Computed values

| crystal | case | functional | remark | ¹⁷O quadrupole coupling C_Q (eQV_zz/h) [MHz] | EFG asymmetry parameter η |
|---|---|---|---|---|---|
| a-InGaZnO4 at a low density of 5.53 g/cm³ | O atom (of a hydroxyl; neighbours Ga at 1.93 Å (which has 4 O), Zn at 2.03 Å (5 O); H at 0.968 Å; 0.97 Å from the defect) at interstitial H (charge -1; as a hydroxyl; nearest metals Ga at 2.4 Å, Zn at 2.5 Å, In at 3.1 Å, Ga at 3.4 Å and Zn at 3.6 Å) | LAK on r2SCAN geometries | such values missed their lab check; a learned potential made the glass; metals trap two of the electrons, and in HSE06 such forms are almost never as stable as charge +1; includes a lasting rearrangement of the glass | -6.97 | 0.50 |